First-principles data

Formula, System, Method, Remark, Result
formation of PtH(CH2CHCH2)2(OH) from Pt(CH2CHCH2)2 and H2O by gas-phase oxidative addition, -, ωB97X-D3(BJ), the path may end in a higher isomer of the product, O–H distance in the product (broken bond) 3.66 angstrom; MBO of the broken O–H bond in the product 0.09; interatomic distance R(Pt-O) of the newly created bond in the product 2.09 angstrom; Mayer bond order between the newly bonded Pt and O atoms in the product 0.64; interatomic distance R(Pt-H) of the newly created bond in the product 1.57 angstrom; Mayer bond order between the newly bonded Pt and H atoms in the product 0.86
a free-standing (111) film of 5 cation layers cut from non-polar orthorhombic (Pbcn) HfO2, "indexed on a 4.9 × 5.7 × 5.2 Å cell, with 2 × (O replaced by 2 F) on each face per 48 Å² cell", one-shot HSE06 on r²SCAN+rVV10 orbitals and geometries, not checked against measurements; the bare film is only metastable, "substitution energy per O replaced with 2 F, relative to the clean slab, with HF as reactant and H2O as by-product (negative if exothermic) -2.377 eV; ionisation potential shift relative to the clean slab (measured from the bulk valence band maximum, averaged over the two faces) 1.33 eV"
the aqueous oxidation of the Si-Si bond of Si(SiH3)F2-SiH3 (a cluster model of silicon) by H2O2, "1 further explicit water, etchant at 1 mol/L, multistep oxidation", DLPNO-CCSD(T)/CBS//B3LYP-D4 plus ωB97M-V/SMD solvation, this method missed its lab check; a structure keeps a stray imaginary mode, "Gibbs energy of the third transition state relative to the separated reactants (Si-O forming, Si-Si breaking, O-O breaking and H transfer, 25 °C) 86.5 kJ/mol"
germanium-doped AlSb (F-43m) with a dopant concentration of 2.7×10²⁰ atoms/cm³ (1.56% of the aluminum replaced), "periodic doping, neutral charge state, lattice vectors held at pristine r2SCAN+rVV10 values, SOC off", TASK on r²SCAN geometries, not checked against measurements, "conduction electron group velocity as a fraction of the undoped band's at the filling level for one electron per dopant atom, corrected for folding by the dopant superlattice 0.99; unfolded CB spectral weight at EF assuming 1 e⁻ per dopant 94 %; Ge contribution to the conduction band at the energy reached by filling it with one electron per dopant 2.1 %; projection of the pristine host conduction band onto the atom the dopant replaces, at the Fermi energy assuming one electron per dopant 0.6 %"